Simulation summary

Calculations on the neutral point defect Li_Si in lithium metasilicate (Cmc2₁) (periodic cell with 36 atoms) with r2SCAN yield a net spin moment of the cell of 3 μB and a largest spin moment on one atom of 1.071 μB. Calculations on the neutral point defect Y_Te (site 1 of 2) in Bi3 Si1 Te4 Y8 (R3̄m) (periodic cell with 32 atoms) with r2SCAN+rVV10 yield a density of states within about 0.4 eV of the Fermi level of 0.446 states/eV per atom. Calculations on 2H-niobium disulfide with MS-B86bl yield a density of states within about 0.4 eV of the Fermi level of 0.709 states/eV per atom. With r2SCAN, we obtain for the point defect Au_Pt (next to 8 Fe, 1 Ni and 3 Pt) in Co2 Fe3 Ni1 Pt4 (Pmm2) (site fraction 1/16) a density of states within about 0.4 eV of the Fermi level of 0.673 states/eV per atom, a spin polarisation near the Fermi level of -56.19 %, a net spin moment of the cell of 61.11 μB and a largest spin moment on one atom of 3.190 μB. Calculations on Ag1 Al1 Fe1 Ga1 Rh4 (I4̄m2) with PET-OMat-S (machine-learned potential) yield a bulk modulus of 182 GPa. Calculations on C4 Mo3 N2 Ta3 (P2) with PET-OMAD-S (machine-learned potential) yield a shear modulus (Hill average) of 203.1 GPa, a Young's modulus (Hill average) of 502.5 GPa, a highest zone-centre vibration of the computed cell of 664.7 cm⁻¹, an energy of mixing from TaMoN2 and TaMoC2 in the Pmm2 structure of -82.3 meV/atom, a Poisson's ratio (Hill average) of 0.237 and a longitudinal speed of sound in a polycrystal of 7.028 km/s. With TM, we obtain for the point defect As_O (site 2 of 3) in Ca3 Mg1 O4 (Pmmm) (site fraction 1/16) a net spin moment of the cell of 1 μB and a largest spin moment on one atom of 0.353 μB. With HSE06, we obtain for a (001)-oriented surface of Ge2 Si5 (C2/m) (H-passivated thin film, t = 17.6 Å) an ionization energy of 4.78 eV. With PBEsol, we obtain for the neutral point defect Bᵢ in Al1 O1 Sc3 (Pm3̄m) (periodic cell with 40 atoms) a density of states within about 0.4 eV of the Fermi level of 0.596 states/eV per atom. Calculations on the point defect Pd_Al in chalcopyrite silver aluminum sulfide (site fraction 1/8) with HSE06 (remark: doubtful: the run may have ended in a false, metastable or unconverged electronic or spin state) yield a calculated widest gap near the Fermi level of 1.735 eV, a calculated gap between filled and empty levels of 0.000 eV, a net spin moment of the cell of 1 μB and a largest spin moment on one atom of 0.467 μB. In experiments on undoped AgAlS2 (chalcopyrite, I-42d), the band gap is 3.13 eV. With HSE06, we obtain for a (010)-oriented surface of Pb1 S2 Sn1 (Pmmn) (8.8 Å slab) an ionization energy of 4.19 eV. With r2SCAN, we obtain for Ag5 Ba2 Mg5 (Pmmm) a density of states within about 0.4 eV of the Fermi level of 0.513 states/eV per atom. With PBEsol, we obtain for a thin (110)-oriented layer of Pt2 Sr1 Zr1 (approximately 10 Å thick, indexed in the ordered unit cell, with La on the outermost Sr sites) a density of states within about 0.2 eV of the Fermi level of 0.570 states/eV per atom. Calculations on the point defect Al_Ga in C1 Ga2 Ti6 (Fm3̄m) (site fraction 1/8) with r2SCAN yield a density of states within about 0.4 eV of the Fermi level of 0.907 states/eV per atom, a spin polarisation near the Fermi level of -13.16 %, a net spin moment of the cell of 12.21 μB and a largest spin moment on one atom of 0.319 μB. With r2SCAN, we obtain for Pt12 W1 (Im3̄) a volume of 15.8 Å³/atom. Calculations on a (100)-oriented surface of Mn1 N1 Si1 Y1 (P4/nmm) (5.4 Å slab) with HSE06 yield a calculated band gap of 0.00 eV. With r2SCAN, we obtain for a thin (101̄0)-oriented layer of Mn4 Ti1 Zr1 (roughly 12 Å in thickness, outermost Mn sites occupied by Fe) (remark: doubtful) a work function of 3.90 eV. Calculations on Al2 N1 P1 (P1) with r2SCAN (remark: doubtful) yield a hole mass (harmonic mean over directions) of 0.478 m_e. With LDA, we obtain for a two-dimensional crystal of Mn2 Ni1 O8 (P3̄) (2 monolayers) an ionization energy of 7.69 eV. Calculations on Sc6Sb3AsSe2 (C2/m) with r2SCAN yield a shortest distance between two atoms of 2.735 Å. Calculations on the (10-10) surface of La3Au2Ag3 (P-62m) (12.9 Å film) with PET-MAD-S 1.6 (machine-learned potential) yield a surface energy of 1.12 J/m2. With PBEsol, we obtain for a (100)-oriented surface of Ag1 W1 (Cmme) (9.4 Å slab) a density of states within about 0.2 eV of the Fermi level of 0.616 states/eV per atom. Calculations on the point defect Sn_Al in Nb₂AlC MAX phase (site fraction 1/8) with r2SCAN yield a substitution energy of 0.41 eV. Calculations on a neutral C vacancy in Hf2Nb2CN3 (P2/m) (32-atom cell) with r2SCAN yield a mean outward shift of the defect site's first shell of neighbours of 0.037 Å and a largest shift of a host atom of 0.069 Å.